Calculated properties

Formula  Space group  observed  Functional  Remark  Formation energy [eV per atom]
Rb<sub>2</sub>PbO<sub>3</sub>  Pnma  -  MACE-MPA-0+D3(BJ) (machine-learned potential)  -  -1.43
Ta<sub>2</sub>NbRu<sub>2</sub>Cu  P4mm  -  DFT (PBEsol)  -  -0.12
CoPt<sub>2</sub>Ni  Pmm2  -  r2SCAN+rVV10  doubtful: it includes the strain energy of another functional's geometry  -0.08
Sc<sub>4</sub>Zr<sub>5</sub>  I4/mmm  -  DFT (PBEsol)  -  0.01
Sc3Pd2Al4  P-6  -  MS-PBEl  doubtful: it includes the strain energy of another functional's geometry  -0.79
HfPd<sub>4</sub>Al<sub>3</sub>  R-3m  -  PET-OMAD-S (machine-learned potential)  -  -0.84
LaAuCuPt  Cmc2<sub>1</sub>  -  AM05  doubtful: it includes the strain energy of another functional's geometry  -0.58
ordered Nb<sub>4</sub>B<sub>2</sub>SnSe<sub>0.5</sub>S<sub>0.5</sub>  Imm2  -  DFT (PBEsol)  -  -0.70
IrCo<sub>5</sub>  P-62m  -  hybrid DFT (HSE06)  doubtful: it includes the strain energy of another functional's geometry  0.05
Zn3S2Te  P3m1  -  DFT-LDA  -  -0.70
CoPt<sub>4</sub>Cu<sub>7</sub>  P2/m  -  hybrid DFT (HSE06)  doubtful: it includes the strain energy of another functional's geometry  -0.19
chalcopyrite-type zinc germanium phosphide  -  formation enthalpy -96.7 kJ/mol  rSCAN  doubtful: it includes the strain energy of another functional's geometry  -0.29
Hf<sub>3</sub>Ni<sub>2</sub>Zn<sub>9</sub>  Immm  -  mBEEF  doubtful: it includes the strain energy of another functional's geometry  -0.25
BaAg2Sb2  P4/nmm  -  MS0  doubtful: it includes the strain energy of another functional's geometry  -0.60
Ca<sub>2</sub>Pd<sub>6</sub>Sb  C2/m  -  DFT-LDA  doubtful: it includes the strain energy of another functional's geometry  -0.59
NbPtPd<sub>4</sub>  Cmmm  -  PET-OMat-S (machine-learned potential)  -  -0.41